Simulation summary

Calculations on monoclinic Ac3LuO4Se2 [#8] with DFT-r2SCAN yield a mean nearest-neighbour (NN) distance of actinium for a coordination number of 4 of 2.521 Å and a mean nearest-neighbour (NN) distance of lutetium for a coordination number of 4 of 2.277 Å.